First-principles data

At the hybrid DFT (HSE06) level, monoclinic PuS<sub>2</sub>I<sub>2</sub> [C2/m] shows a calculated band gap of the monolayer of 1.35 eV.

According to hybrid DFT (HSE06), substitutional fluorine on the selenium site (F<sub>Se</sub>) in orthorhombic ordered MgSe<sub>0.75</sub>S<sub>0.25</sub> [Pmn2<sub>1</sub>] (Wyckoff site 4b, x = 0.25, y = 0.33, z = 0.12) has an E(0/+) - E<sub>VBM</sub> of 3.10 eV, an E<sub>CBM</sub> - E(0/+) of 0.76 eV, an E(−/0) - E<sub>VBM</sub> of 3.34 eV and an E<sub>CBM</sub> - E(−/0) of 0.52 eV.

At the DFT (r2SCAN) level, hexagonal Ca<sub>2</sub>Co<sub>12</sub>P<sub>7</sub> [P-6] shows a net magnetic moment μ of 0.36 μB/atom.

According to DFT (r2SCAN), a neutral O vacancy in Ba2ZnOsO6 [Fm-3m] (O-rich) has a formation enthalpy of 3.16 eV.